Crystal	Symmetry	Method	Result
Cs4KAu5	R-3m	PBE	energy of formation -0.3 eV/atom
Cr2TiO6	P21	r2SCAN+rVV10	density 4.65 g/cm³; energy above competing phases 95 meV/atom; cohesive energy 5.81 eV/atom; states at Fermi level 0.20 per eV per atom